First-principles data

Task: estimate the r2SCAN shifted to the HSE06 gap result for trigonal TlGaTeO<sub>6</sub> in P-31c, No. 163.
Answer: calculated onset above band gap 0.27 eV, onset of direct absorption at 10 per μm 4.11 eV, direct absorption at 589 nm 0.00 per μm and efficiency of an ideal solar cell 0.5 μm thick by direct absorption 12.4 %

Task: estimate the r²SCAN result for trigonal CsTlIrF<sub>6</sub> in P312, No. 149.
Answer: hole mass (in the ab plane) 5.3 m_e